Simulation summary

## NiCoSi₂As₂ (R3m), V_{Si} (q = 0) center (next to 6 As, 3 Co and 1 Ni), 24-atom supercell, referenced to the pure elements
r2SCAN+rVV10 results
remark: doubtful: it includes the strain energy of another functional's geometry
defect formation energy: 0.1 eV

## ZrTi₂HfS₈ (P2/m), Hf_{Ti} (q = 0) center (site 1 of 2), 24-atom supercell, referenced to the pure elements
DFT-LDA results
remark: doubtful: it includes the strain energy of another functional's geometry
defect formation energy: -0.8 eV

## MgZnO2 (P-4m2), neutral Zn vacancy, 32-atom cell, from the pure elements
revPBE results
remark: doubtful: it includes the strain energy of another functional's geometry
defect formation energy: 6.1 eV

## AlGaB₂N₄ (P3m1), B_{Ga} (q = 0) center, 32-atom supercell, referenced to the pure elements
MACE-MPA-0 (machine-learned potential) results
defect formation energy: -1.6 eV

## TaNbN2 (P31m), neutral N vacancy (next to 3 Nb and 2 Ta), 36-atom cell, from the pure elements
GGA-PBE results
defect formation energy: 3.2 eV

## CaFCl (P63/mmc), neutral F vacancy, 24-atom cell, from the pure elements
RPBE results
remark: doubtful: it includes the strain energy of another functional's geometry
defect formation energy: 6.1 eV

## TiPdGe (P31m), neutral Ge vacancy (next to 6 Pd and 3 Ti), 27-atom cell, from the pure elements
r2SCAN meta-GGA results
defect formation energy: 1.4 eV

## GeSi4C4Sn (Cm), neutral C vacancy (site 1 of 4), 30-atom cell, from the pure elements
GGA-PBE results
defect formation energy: 0.9 eV

## Al₈MoTi₃ (Imm2), Ti_{Al} (q = 0) center (site 1 of 8), 24-atom supercell, referenced to the pure elements
r2SCAN meta-GGA results
defect formation energy: 0.1 eV

## aluminum arsenide (AlAs), V_{Al} (q = 0) center, in the aluminum-rich limit, using a cell of 32 atoms
PBE+D3(BJ) results
remark: doubtful: it includes the strain energy of another functional's geometry
defect formation energy: 4.3 eV

## Al₅GaP₃Sb₃ (P1), V_{Al} (q = 0) center (site 3 of 5), 24-atom supercell, referenced to the pure elements
PET-MAD-S 1.6 (machine-learned potential) results
defect formation energy: 2.3 eV

## Ge₃Si₇ (Imm2), Ge_{Si} (q = 0) center (site 4 of 4), in the silicon-rich limit, using a cell of 30 atoms
PBE+rVV10L results
remark: doubtful: it includes the strain energy of another functional's geometry
defect formation energy: -0.1 eV

## copper (Cu), Nᵢ (q = 0) center, 27-atom supercell, referenced to the pure elements
GGA-PBEsol results
defect formation energy: 2.1 eV

## Sb₄SeTe₅ (P1), V_{Te} (q = 0) center (site 5 of 5), 30-atom supercell, referenced to the pure elements
GGA-PBE results
defect formation energy: 1.4 eV

## ZnPdTi₂ (P4/mmm), Zn_{Ti} (q = 0) center, +2% biaxial (001) strain, 32-atom supercell, elemental reference states
SevenNet-l3i5 (machine-learned potential) results
defect formation energy: -0.2 eV

## CuScSi (P31m), Cu_{Sc} (q = 0) center, 27-atom supercell, referenced to the pure elements
MACE-MPA-0 (machine-learned potential) results
defect formation energy: 2.3 eV

## Ge₅Si₉ (Cm), V_{Si} (q = 0) center (site 5 of 9), in the silicon-rich limit, using a cell of 42 atoms
PET-OMat-S (machine-learned potential) results
defect formation energy: 2.7 eV

## Ge₄SnSiN₈ (R3m), Hᵢ (q = 0) center, 28-atom supercell, referenced to the pure elements
MACE-MPA-0 (machine-learned potential) results
defect formation energy: 0.7 eV

## Sr₃SeTe₂ (P6̄m2), V_{Se} (q = 0) center, 24-atom supercell, referenced to the pure elements
DFT-LDA results
remark: doubtful: it includes the strain energy of another functional's geometry
defect formation energy: 4.6 eV

## Sb₄S₃Se₃ (Pm), Sᵢ (q = 0) center, 40-atom supercell, referenced to the pure elements
rev-vdW-DF2 results
defect formation energy: 0.7 eV

## SnPb₄Se₅ (C2/m), V_{Pb} (q = 0) center (site 2 of 2), 30-atom supercell, referenced to the pure elements
PET-MAD-S 1.6 (machine-learned potential) results
defect formation energy: 1.3 eV

## CaLi₂ (Fd3̄m), Hᵢ (q = 0) center, in the lithium-rich limit, using a cell of 24 atoms
GGA-PBEsol results
defect formation energy: -0.6 eV

## cubic potassium silicofluoride, V_{F} (q = 0) center, 36-atom supercell, referenced to the pure elements
DFT-LDA results
defect formation energy: 6.7 eV

## YScNb2O8 (P2), neutral Nb interstitial, 24-atom cell, from the pure elements
MACE-MPA-0+D3(BJ) (machine-learned potential) results
defect formation energy: 2.8 eV

## Ga₃Ti₂Hf₃ (P6₃/mcm), Ti_{Ga} (q = 0) center, 32-atom supercell, referenced to the pure elements
r2SCAN meta-GGA results
remark: doubtful: it includes the strain energy of another functional's geometry
defect formation energy: 2.0 eV

## Ti₄GeSi₇ (C2), Ge_{Ti} (q = 0) center (site 1 of 3), 24-atom supercell, referenced to the pure elements
GGA-PBEsol results
defect formation energy: 4.3 eV

## Ni₂LaP₂ (I4/mmm), V_{La} (q = 0) center, 25-atom supercell, referenced to the pure elements
MACE-MPA-0 (machine-learned potential) results
defect formation energy: 4.0 eV

## ReMo₃S₈ (Imm2), Re_{Mo} (q = 0) center (site 1 of 2), 24-atom supercell, referenced to the pure elements
PBE+D3(BJ) results
defect formation energy: 1.7 eV

## MgI2, neutral I vacancy in a sheet, 36-atom cell, I-rich
GGA-PBEsol results
defect formation energy: 3.4 eV

## ZnMgSe₂ (P3m1), V_{Zn} (q = 0) center, 36-atom supercell, referenced to the pure elements
r2SCAN meta-GGA results
remark: doubtful: it includes the strain energy of another functional's geometry
defect formation energy: 4.0 eV

## cubic Laves phase Ir₂Sr, V_{Ir} (q = 0) center, in the strontium-rich limit, using a cell of 24 atoms
PET-OMat-S (machine-learned potential) results
defect formation energy: 0.5 eV

## ZnCd₃Se₂Te₂ (P3m1), Te_{Se} (q = 0) center (next to 3 Cd and 1 Zn), 32-atom supercell, referenced to the pure elements
MACE-MPA-0 (machine-learned potential) results
defect formation energy: 0.4 eV